Simulation summary

compound, symmetry, functional, ε_2 at 0.5 eV excluding the intraband (Drude) term, ε_2 at 0.75 eV excluding the intraband (Drude) term, ε_2 at 1 eV excluding the intraband (Drude) term, ε_2 at 1.25 eV excluding the intraband (Drude) term, ε_2 at 1.5 eV excluding the intraband (Drude) term, ε_2 at 2 eV excluding the intraband (Drude) term
ZrFeIr4Zn2, P4/mmm, DFT-r2SCAN, 22, 17, 19, 25, 32, 25
L11 silver antimony telluride, -, r²SCAN+rVV10, 0.02, 1.3, 14, 41, 58, 77